First-principles data

HSE06+rVV10 on r²SCAN+rVV10 geometries gives one Au atom on a free-standing trigonal-prismatic (1H) WS2 monolayer missing one S atom from its upper face (remark: not checked against measurements) a penetration barrier from above, relative to the landing site of 6.64 eV and an E_b(bottom→top) through the sheet, referenced to the landing site of 4.46 eV.
RPBE on r²SCAN+rVV10 geometries gives lone In atom on a free-standing 1H-MoS2 sheet, one layer thick, with Nb substituting for one Mo (remark: not checked against measurements) an activation energy for penetration of the sheet from the site where it lands of 8.41 eV.
RPBE on r²SCAN+rVV10 geometries gives one In atom on defect-free freestanding single-layer 1H-WSe2 (remark: not checked against measurements) an activation energy for penetration of the sheet from the site where it lands of 5.81 eV.
HSE06+rVV10 on r²SCAN+rVV10 geometries predicts that single Al atom on free-standing graphene with a six-atom vacancy (one ring removed) whose 6 edge atoms are each terminated by one H (remark: not checked against measurements) has an activation energy for penetration of the sheet from the site where it lands of 1.63 eV.
HSE06+rVV10 on r²SCAN+rVV10 geometries predicts that Fe/1H-MoS2 free-standing monolayer with a four-S vacancy cluster made of two adjacent empty columns (one Fe atom) (remark: not checked against measurements; assumes that the spin changes freely; leaving the opening costs more) has an activation energy for penetration of the sheet from the site where it lands of 2.07 eV.
r²SCAN+rVV10 gives single Ni atom on suspended pristine single-layer h-BN, 2% biaxial tension applied (remark: not checked against measurements) an activation energy for penetration of the sheet from the site where it lands of 4.76 eV.
RPBE on r²SCAN+rVV10 geometries gives one Cs atom on suspended graphene bearing a triple-vacancy defect (remark: not checked against measurements) an activation energy for penetration of the sheet from the site where it lands of 6.31 eV.
rev-vdW-DF2 on r²SCAN+rVV10 geometries gives single Li atom on suspended pristine single-layer h-BN, 6% biaxial tension applied (remark: not checked against measurements) an activation energy for penetration of the sheet from the site where it lands of 4.18 eV.
rev-vdW-DF2 on r²SCAN+rVV10 geometries gives Pd/1H-WSe2 free-standing monolayer with a four-Se vacancy cluster made of two adjacent empty columns (one Pd atom) (remark: not checked against measurements; leaving the opening costs more) an activation energy for penetration of the sheet from the site where it lands of 1.54 eV.
r²SCAN+rVV10 gives isolated Pb atom on substrate-free 1T-PtS2 single layer with a cross-layer S vacancy pair on nearest-neighbour top and bottom sites (remark: not checked against measurements; the empty opening is metastable) an activation energy for penetration of the sheet from the site where it lands of 2.01 eV.
RPBE on r²SCAN+rVV10 geometries gives one Ir atom on free-standing monolayer 1T-HfSe2 with one Se vacancy in the upper face (remark: not checked against measurements; may not be converged; leaving the opening costs more) a penetration barrier from above, relative to the landing site of 1.89 eV and an E_b(bottom→top) through the sheet, referenced to the landing site of 1.22 eV.
rev-vdW-DF2 on r²SCAN+rVV10 geometries predicts that single W atom on suspended pristine single-layer h-BN, 4% biaxial tension applied (remark: not checked against measurements; assumes that the spin changes freely) has an activation energy for penetration of the sheet from the site where it lands of 2.62 eV.
rev-vdW-DF2 on r²SCAN+rVV10 geometries gives free-standing monolayer h-BN with a four-atom hole (one N and its three neighbours) whose 6 rim atoms each carry one H, plus one adsorbed Ir atom (remark: not checked against measurements) an activation energy for penetration of the sheet from the site where it lands of 0.78 eV.
r²SCAN+rVV10 gives one Zr atom on a free-standing trigonal-prismatic (1H) WS2 monolayer missing one S atom from its upper face (remark: not checked against measurements) a penetration barrier from above, relative to the landing site of 7.06 eV and an E_b(bottom→top) through the sheet, referenced to the landing site of 3.64 eV.
r²SCAN+rVV10 gives one Zn atom on substrate-free monolayer 1H-WS2 with an isolated O_S point defect in the top S sublayer (remark: not checked against measurements) a penetration barrier from above, relative to the landing site of 6.18 eV and an E_b(bottom→top) through the sheet, referenced to the landing site of 6.03 eV.
r²SCAN+rVV10 predicts that one Sb atom on free-standing graphene with a divacancy whose 4 rim atoms are each terminated by one H (remark: not checked against measurements) has an activation energy for penetration of the sheet from the site where it lands of 2.76 eV.
rev-vdW-DF2 on r²SCAN+rVV10 geometries gives one Y atom on free-standing monolayer 1H-MoS2 with a 21.8° tilt boundary of pentagons and heptagons, with S-S bonds (remark: not checked against measurements; assumes that the spin changes freely; leaving the opening costs more) an activation energy for penetration of the sheet from the site where it lands of 1.12 eV.
r²SCAN+rVV10 gives C/h-BN (one atom on a free-standing monolayer with a single N vacancy) (the relaxed defect's two sides differ, and one is called the upper) (remark: r2SCAN+rVV10 missed the one such barrier measured; the atom falls into the opening, which then holds it; a hop in from further out wasn't calculated) a barrier to pass through the sheet from where it lands (from above) of 0.00 eV and a barrier to pass through the sheet from where it lands (from below) of 0.00 eV.
RPBE on r²SCAN+rVV10 geometries gives one Cs atom on free-standing pristine monolayer 1T-PtSe2 (remark: not checked against measurements; may not be converged) an activation energy for penetration of the sheet from the site where it lands of 5.64 eV.
HSE06+rVV10 on r²SCAN+rVV10 geometries predicts that one Ta atom on suspended single-layer 1H-MoS2 with a vacancy cluster of one Mo plus its six nearest-neighbour S atoms (remark: not checked against measurements; the empty opening is metastable; leaving the opening costs more) has an activation energy for penetration of the sheet from the site where it lands of 0.57 eV.
rev-vdW-DF2 on r²SCAN+rVV10 geometries gives a single Al adatom on free-standing monolayer h-BN with one B monovacancy under 2% biaxial tensile strain (remark: not checked against measurements; the saddle is unconfirmed; leaving the opening costs more) an activation energy for penetration of the sheet from the site where it lands of 0.01 eV.
HSE06+rVV10 on r²SCAN+rVV10 geometries gives one Sn adatom on freestanding monolayer h-BN with a ring vacancy of six atoms (remark: not checked against measurements; leaving the opening costs more; this method shows no barrier at that structure) an activation energy for penetration of the sheet from the site where it lands of -0.02 eV.
RPBE on r²SCAN+rVV10 geometries gives Sb adatom on a free-standing 1T-PtS2 monolayer containing a single top-layer S vacancy (remark: not checked against measurements; may not be converged) a penetration barrier from above, relative to the landing site of 2.66 eV and an E_b(bottom→top) through the sheet, referenced to the landing site of 1.26 eV.
RPBE on r²SCAN+rVV10 geometries predicts that a single Nb atom on freestanding graphene containing a 21.8° tilt grain boundary composed of 5-7 rings (remark: not checked against measurements) has an activation energy for penetration of the sheet from the site where it lands of 3.70 eV.
HSE06+rVV10 on r²SCAN+rVV10 geometries gives one K atom on free-standing monolayer 1H-WS2 with one W vacancy (remark: not checked against measurements) an activation energy for penetration of the sheet from the site where it lands of 2.76 eV.
RPBE on r²SCAN+rVV10 geometries gives a single Pt adatom on free-standing monolayer h-BN with one B monovacancy under 6% biaxial tensile strain (remark: not checked against measurements; leaving the opening costs more) an activation energy for penetration of the sheet from the site where it lands of 0.51 eV.
rev-vdW-DF2 on r²SCAN+rVV10 geometries gives free-standing defect-free graphene with one Pd adatom, at 2% biaxial tensile strain (remark: not checked against measurements) an activation energy for penetration of the sheet from the site where it lands of 9.99 eV.
r²SCAN+rVV10 on rev-vdW-DF2 geometries predicts that one Ru atom on a free-standing trigonal-prismatic (1H) TaS2 monolayer missing one S atom from its upper face (remark: not checked against measurements; a trap on the path costs more to leave; from below, a trap on the path costs more to leave; noisy, as this method makes the sheet falsely magnetic) has a penetration barrier from above, relative to the landing site of 1.92 eV and an E_b(bottom→top) through the sheet, referenced to the landing site of 1.65 eV.
r²SCAN+rVV10 predicts that single Co atom on freestanding pristine monolayer GaS (remark: not checked against measurements; a trap on the path costs more to leave) has an activation energy for penetration of the sheet from the site where it lands of 0.31 eV.
HSE06+rVV10 on r²SCAN+rVV10 geometries predicts that lone Hf atom on a substrate-free pristine 1T-PtS2 single layer (remark: not checked against measurements; a trap on the path costs more to leave) has an activation energy for penetration of the sheet from the site where it lands of 0.54 eV.
HSE06+rVV10 on r²SCAN+rVV10 geometries predicts that one In atom on substrate-free monolayer 1H-MoSe2 with an isolated O_Se point defect in the top Se sublayer (remark: not checked against measurements) has a penetration barrier from above, relative to the landing site of 4.80 eV and an E_b(bottom→top) through the sheet, referenced to the landing site of 4.30 eV.
rev-vdW-DF2 on r²SCAN+rVV10 geometries gives one Rh atom on free-standing pristine monolayer h-BN (remark: not checked against measurements) an activation energy for penetration of the sheet from the site where it lands of 5.38 eV.